Simulation summary

With PBEsol, we obtain for YSc₃InN₅ (R3m) (+3.6% isotropic strain within the (0001) plane) an energy relative to the unstrained structure of 39.34 meV per atom and an avg. in-plane stress (+ = tension) of 13.85 GPa.
With MACE-MPA-0 (machine-learned potential), we obtain for CdMnSe2 (R-3m) (+0.75% uniaxial strain along [0001]) an energy relative to the unstrained structure of 0.254 meV per atom and a tension-positive uniaxial stress of 0.492 GPa.
Calculations on Sc₈InGaAl₂N₁₂ (P1̄) ((001) in-plane biaxial strain of -4.5%, no out-of-plane cell relaxation) with r2SCAN yield an energy relative to the unstrained structure of 85.65 meV per atom and an avg. in-plane stress (+ = tension) of -31.09 GPa.
With r2SCAN, we obtain for a sheet of GaSe (+1% biaxial strain in its plane) an energy relative to the unstrained structure of 1.667 meV per atom and a mean in-plane stress (σxx + σyy)/2 (negative in compression) of 0.972 N/m.